| Crystal | Symmetry | Method | Result |
|---|---|---|---|
| Na2La2PtO6 | C2 | r2SCAN | formation energy -2.40 eV/atom |
| monoclinic Sr3Er2UAs6 (strontium erbium uranium arsenide) | C2/m | r2SCAN+rVV10 | volume 26.7 Å³/atom |
| hexagonal intermetallic SmRhSn | P-62m | r2SCAN | colour CIELAB (L*) 76; colour CIELAB (a*) -4; colour CIELAB (b*) 3; colour CIELAB (C*) 5 |
| Y2Ti4Co3N3 | C2/c | r2SCAN | electrons per atom (filled shells, N 2p) 4.1; band centre from the Fermi level (filled shells, N 2p) -4.88 eV |
| Hf2Ga | P63/mmc | r2SCAN | absorption of a small sphere in water (400 to 700 nm) 12 μm²/μm³; absorption of a small sphere in water (700 to 1350 nm) 5.4 μm²/μm³ |
| rhombohedral CoSnF6 (cobalt tin fluoride) | R-3 | GW (G₀W₀@r2SCAN) | calculated band gap 5.52 eV |
| rhombohedral Ba2Pd6AlAs (barium palladium aluminum arsenide) | R-3m | r2SCAN | elastic constant (C11) 133 GPa; elastic constant (C12) 67.2 GPa; elastic constant (C13) 67.4 GPa; elastic constant (C33) 109 GPa; elastic constant (C44) 15.7 GPa; elastic constant (C14) -8.6 GPa |
| orthorhombic intermetallic Sc6Ir5Pd | Cmmm | r2SCAN | states at Fermi level with spin-orbit coupling 0.31 per eV per atom |
| tetragonal intermetallic MoNi6Zn | P4/mmm | r2SCAN | electrons per atom (filled shells, Mo 4d) 5.4; band centre from the Fermi level (filled shells, Mo 4d) -3.88 eV; electrons per atom (filled shells, Ni 3d) 8.9; band centre from the Fermi level (filled shells, Ni 3d) -2.22 eV; electrons per atom (filled shells, Zn 3d) 10; band centre from the Fermi level (filled shells, Zn 3d) -7.44 eV |
| monoclinic Mn4(PO4)3 | Cc | r2SCAN+U | energy above hull 12 meV/atom; density 3.72 g/cm³ |
| triclinic RbTlCuBr6 (rubidium thallium copper bromide) | P1 | r2SCAN+rVV10 | formation energy -0.82 eV/atom |
| orthorhombic Ba2AgSb3 (barium silver antimonide) | Fmmm | r2SCAN+rVV10 | field gradient Vzz (Ag) 9.74 ×10²¹ V/m²; field gradient's asymmetry (Ag) 0.72 |
| triclinic C13H9N3O4Se | P-1 | r2SCAN+rVV10 | electrons per atom (filled shells, C 2p) 2.7; band centre from the valence band top (filled shells, C 2p) -4.72 eV; electrons per atom (filled shells, H 1s) 0.7; band centre from the valence band top (filled shells, H 1s) -5.71 eV; electrons per atom (filled shells, O 2p) 4.5; band centre from the valence band top (filled shells, O 2p) -3.68 eV |
| Fe3Co4Ir | P4/mmm | r2SCAN | permittivity at 633 nm (ε1) -3.2; permittivity at 633 nm (ε2) 23 |
| trigonal Y2Au12Si7 (yttrium gold silicide) | P-3 | r2SCAN | states at the Fermi level 0.29 per eV per atom |
| K3CeP2 | Ibam | r2SCAN+rVV10 | net magnetic moment 0.00 μB/atom |